Calculated properties

## equilibrium between [Ti(H2O)6]³⁺ + C6H5O7³⁻ and [Ti(C6H6O7)(OH)(H2O)2] + 3 H2O in water, ligand, in any protonation state: citrate
ωB97M-V/SMD//B3LYP-D4 with no outer waters results
remark: this method missed its lab check; the method's mean absolute error on like measurements is 9.3 log units
log10 of the binding constant at 25 °C: 33.8
standard Gibbs energy of reaction at 25 °C: -193.1 kJ/mol

## aqueous equilibrium [Ce(H2O)8]³⁺ + C10H12N2O8⁴⁻ ⇌ [Ce(C10H12N2O8)(H2O)2]⁻ + 6 H2O, ligand, in any protonation state: ethylenediaminetetraacetate
PBE0-D3(BJ)/SMD//B3LYP-D4 with 12 explicit outer waters results
remark: the same calculation in ωB97M-V/SMD missed its lab check; the method's mean absolute error on like measurements is 3.3 log units
log10 of the binding constant at 25 °C: 31.7

## ligand-exchange equilibrium [Ce(H2O)8]³⁺ + H2P2O7²⁻ ⇄ [Ce(H2P2O7)(H2O)7]⁺ + H2O in aqueous medium, ligand, in any protonation state: pyrophosphate
PBE0-D3(BJ)/SMD//B3LYP-D4 with 12 explicit outer waters results
remark: the same calculation in ωB97M-V/SMD missed its lab check; the method's mean absolute error on like measurements is 3.3 log units
log10 of the binding constant at 25 °C: 3.5

## reaction [Co(C3H2O4)(H2O)4]⁺ + C3H2O4²⁻ ⇌ [Co(C3H2O4)2(H2O)2]⁻ + 2 H2O in aqueous solution, ligand, in any protonation state: malonate
LC-ωPBE-D3(BJ)/SMD//B3LYP-D4 with no outer waters results
remark: the same calculation in ωB97M-V/SMD missed its lab check; the method's mean absolute error on like measurements is 10.4 log units
log10 of the binding constant at 25 °C: 22.3

## displacement of 2 H2O from aqueous [Ce(H2O)8]³⁺ by one C2H4NO2⁻ anion to form [Ce(C2H4NO2)(H2O)6]²⁺, ligand, in any protonation state: acetohydroxamate
ωB97M-V/SMD//B3LYP-D4 with no outer waters results
remark: this method missed its lab check; the method's mean absolute error on like measurements is 9.3 log units
log10 of the binding constant at 25 °C: 15.4
standard Gibbs energy of reaction at 25 °C: -87.9 kJ/mol

## reaction [Au(C3H3O4)(OH)(H2O)2]⁺ + C3H2O4²⁻ ⇌ [Au(C3H2O4)2]⁻ + 3 H2O in aqueous solution, ligand, in any protonation state: malonate
r2SCAN-D4/SMD//B3LYP-D4 with 12 explicit outer waters results
remark: the same calculation in ωB97M-V/SMD missed its lab check; the method's mean absolute error on like measurements is 2.9 log units
log10 of the binding constant at 25 °C: 6.1

## formation of [Sn(NH2OH)2(H2O)2]²⁺ from [Sn(NH2OH)(H2O)4]²⁺ and NH2OH with release of 2 H2O in aqueous solution, ligand, in any protonation state: hydroxylamine
r2SCAN-D4/SMD//B3LYP-D4 with 12 explicit outer waters results
remark: the same calculation in ωB97M-V/SMD missed its lab check; the method's mean absolute error on like measurements is 2.9 log units
log10 of the binding constant at 25 °C: 5.7

## [Sn(H2PO4)(H2O)4]⁺(aq) + H2PO4⁻(aq) ⇌ [Sn(H2PO4)2(H2O)](aq) + 3 H2O, ligand, in any protonation state: phosphate
ωB97M-V/C-PCM//B3LYP-D4 with no outer waters results
remark: the same calculation in ωB97M-V/SMD missed its lab check
log10 of the binding constant at 25 °C: 11.9

## aqueous complexation of [Ir(H2O)6]³⁺ with the dianion C3H2O4²⁻ yielding [Ir(C3H2O4)(H2O)4]⁺ plus 2 H2O, ligand, in any protonation state: malonate
ωB97M-V/SMD//B3LYP-D4 with 12 explicit outer waters results
remark: this method missed its lab check; the method's mean absolute error on like measurements is 2.5 log units
log10 of the binding constant at 25 °C: 13.5
standard Gibbs energy of reaction at 25 °C: -76.9 kJ/mol

## formation of [Rh(C2H3N3)(OH)(H2O)4]²⁺ from [Rh(H2O)6]³⁺ and C2H2N3⁻ in aqueous solution with release of H2O, ligand, in any protonation state: 1,2,4-triazole
ωB97M-V/SMD//B3LYP-D4 with 12 explicit outer waters plus a DLPNO-CCSD(T) correction found without them results
remark: the same calculation in ωB97M-V/SMD missed its lab check; the method's mean absolute error on like measurements is 2.3 log units
log10 of the binding constant at 25 °C: 18.9

## binding of SO4²⁻ to [Au(HSO4)(OH)(H2O)2]⁺ in water to give [Au(SO4)2(H2O)2]⁻ and H2O, ligand, in any protonation state: sulfate
r2SCAN-D4/SMD//B3LYP-D4 with no outer waters results
remark: the same calculation in ωB97M-V/SMD missed its lab check; the method's mean absolute error on like measurements is 10.1 log units
log10 of the binding constant at 25 °C: 21.6

## equilibrium [Ce(C6H4O2)2(H2O)4]⁻ + C6H4O2²⁻ ⇌ [Ce(C6H4O2)2(C6H5O2)(OH)]³⁻ + 3 H2O in aqueous solution, ligand, in any protonation state: catecholate
r2SCAN-D4/SMD//B3LYP-D4 with no outer waters results
remark: the same calculation in ωB97M-V/SMD missed its lab check; the method's mean absolute error on like measurements is 10.1 log units; Ce's f orbital was held fixed, which can move it by several kJ/mol
log10 of the binding constant at 25 °C: 12.8

## the aqueous equilibrium [Cr(C6H4O2)(H2O)4]⁺ + C6H4O2²⁻ ⇌ [Cr(C6H4O2)2(H2O)2]⁻ + 2 H2O, ligand, in any protonation state: catecholate
ωB97M-V/SMD//B3LYP-D4 with 12 explicit outer waters results
remark: this method missed its lab check; the method's mean absolute error on like measurements is 2.5 log units
log10 of the binding constant at 25 °C: 18.7
standard Gibbs energy of reaction at 25 °C: -106.6 kJ/mol

## the aqueous equilibrium [Pb(H3SiO4)(H2O)3]⁺ + H3SiO4⁻ ⇌ [Pb(H3SiO4)2(H2O)2] + H2O, ligand, in any protonation state: silicate
r2SCAN-D4/SMD//B3LYP-D4 with no outer waters results
remark: the same calculation in ωB97M-V/SMD missed its lab check; the method's mean absolute error on like measurements is 10.1 log units
log10 of the binding constant at 25 °C: 9.7

## binding equilibrium C6H5O7³⁻ + [Ge(H2O)4]²⁺ ⇄ [Ge(C6H5O7)]⁻ + 4 H2O (aqueous), ligand, in any protonation state: citrate
PBE0-D3(BJ)/SMD//B3LYP-D4 with 12 explicit outer waters results
remark: the same calculation in ωB97M-V/SMD missed its lab check; the method's mean absolute error on like measurements is 3.3 log units
log10 of the binding constant at 25 °C: 19.8

## aqueous equilibrium [Cu(C6H5N3)(H2O)2]⁺ + C6H5N3 ⇌ [Cu(C6H5N3)2(H2O)2]⁺, ligand, in any protonation state: benzotriazole
r2SCAN-D4/SMD//B3LYP-D4 with 12 explicit outer waters results
remark: the same calculation in ωB97M-V/SMD missed its lab check; the method's mean absolute error on like measurements is 2.9 log units
log10 of the binding constant at 25 °C: 4.5